Computed values

In0.625V0.375N (P63mc), statistically disordered mixed crystal by r2SCAN (remark: The cell didn't keep the structure that is given, since its atoms moved up to 0.9 Å from their sites, so its values are those of a distorted form) → volume 14 Å³ per atom
Ag2HgGeTeS3 (Cm), (110) surface, ending in half a plane of Hg over Te, from the bulk band edges by HSE06 → ionization potential 5.4 eV